DFT results

Within DFT (r2SCAN), rhombohedral In₂Pt₇Ba₃ (R-3m, rhombohedral) is found to have a nearest neighbours (Pt–In) of 2.71 Å, a nearest neighbours (Pt–Pt) of 2.81 Å, a nearest neighbours (Ba–Pt) of 3.32 Å and a nearest neighbours (Ba–In) of 3.36 Å.

Within r²SCAN+U, monoclinic Fe₃Li₃O₈ (C2/m, monoclinic) is found to have a hole mass (along b) of 1.2 m_e, a hole mass (at 13° from a) of 1.9 m_e and a hole mass (at 13° from the normal to the ab plane) of 5.5 m_e.

Within DFT (r2SCAN), rhombohedral SnPdRh₂Sc₄ (R-3m, rhombohedral) is found to have a plasma frequency of 3.64 eV, a rms Fermi velocity of 4.19 ×10⁵ m/s, a resistivity times mean free path of 17.2 ×10⁻¹⁶ Ω m², a lowest plasma frequency of 3.37 eV, a highest plasma frequency of 3.77 eV and a resistivity times mean free path along best axis of 15.9 ×10⁻¹⁶ Ω m².

Within DFT (r2SCAN), Pd4Ag3Au4 (Immm) is found to have a nearest neighbours (Pd–Au) of 2.79 Å, a nearest neighbours (Ag–Au) of 2.80 Å, a nearest neighbours (Pd–Ag) of 2.81 Å and a nearest neighbours (Ag–Ag) of 2.82 Å.

Within DFT (r2SCAN), orthorhombic SmBaLiS₃ (Pnma, orthorhombic) is found to have a distance to the next valence band of 0.00 eV.

Within DFT (r2SCAN), orthorhombic Tl₅Sm₃ (Cmcm, orthorhombic) is found to have an electrons per atom (filled shells, Sm 5d) of 2.1, a band centre from the Fermi level (filled shells, Sm 5d) of -1.90 eV, an electrons per atom (filled shells, Tl 6s) of 1.3, a band centre from the Fermi level (filled shells, Tl 6s) of -6.59 eV, an electrons per atom (filled shells, Tl 6p) of 2.0 and a band centre from the Fermi level (filled shells, Tl 6p) of -2.28 eV.

C15H8N2OS (P21) was studied in hybrid DFT (HSE06), where its theoretical least direct gap equals 2.82 eV and its theoretical band gap with spin-orbit coupling equals 2.63 eV.

Within r²SCAN+U, monoclinic AgV₂O₁₀P₂ (P2₁/c, monoclinic) is found to have an electron density of states mass of 9.6 m_e, an effective density of conduction states at 300 K of 7.5e+20 per cm³, a distance to the next conduction band of its spin of 0.00 eV, a hole mass of 22 m_e, a hole density of states mass of 16 m_e and an effective density of valence states at 300 K of 1.6e+21 per cm³.